SrMgAg, (100)-cut slab, approximately 8 Å thick, indexed in the ordered unit cell, with Pt on the outermost Ag sites by MGGAC (remark: doubtful) => density of states within about 0.2 eV of the Fermi energy 0.621 states/eV per atom
ZrTiSnS6 (P3m1), Ga dopant on a Ti site, 1/4 substitution by r2SCAN+rVV10 => energy of substitution 3.7 eV
CsKCdPb (Ama2), Ba dopant on a K site, x_Ba = 25% by PBEsol (remark: doubtful) => net spin magnetic moment per cell 0.397 μB, largest local magnetic moment (spin contribution) 0.031 μB
HfTa2Nb2C5 (C2/m), Ge dopant on a C site (next to 1 Hf, 2 Nb and 3 Ta), 1/15 substitution by r2SCAN => lattice parameter a 10.19 Å, lattice constant b 4.556 Å, unit-cell parameter c 7.211 Å, mean dopant–neighbour distance over the 6 closest atoms 2.467 Å, relative change in mean atomic volume 3.831 %
Mo3Co (Pm-3n), Fe substituting for Co, 1 in 8 by PBEsol => lattice parameter a 4.833 Å, mean dopant–neighbour distance over the 12 closest atoms 2.704 Å, relative change in mean atomic volume 0.139 %
theta-TaN, Ni dopant on a Ta site, 1/18 substitution by HISS => density of states within about 0.4 eV of the Fermi energy 0.088 states/eV per atom
Ca2HfZr3Ir4 (C222) by BEEF-vdW => density of states within about 0.4 eV of the Fermi energy 0.656 states/eV per atom, mixing energy relative to CaHf2Ir2 and CaZr2Ir2 in the I4/mmm structure 0.699 meV atom⁻¹
(11-20) Ti2SnN surface (P63/mmc), 7.8 Å thick by r2SCAN+SOC => density of states within about 0.2 eV of the Fermi energy 0.553 states/eV per atom
Zr6C3O2 (C2/m), neutral vacant Zr site (site 2 of 2), 33-atom supercell by PBEsol => density of states within about 0.4 eV of the Fermi energy 0.292 states/eV per atom
RbCl (R3m), Se dopant on a Cl site (site 2 of 2), 1/14 substitution by r2SCAN => net spin magnetic moment per cell 1 μB
Ag3TaSSe3 (R3m) by DD-r2SCANH => computed band-gap energy 3.0 eV
TaNbN (P-3m1), W dopant on a Nb site, 1/8 substitution by rev-vdW-DF2 => density of states within about 0.4 eV of the Fermi energy 0.450 states/eV per atom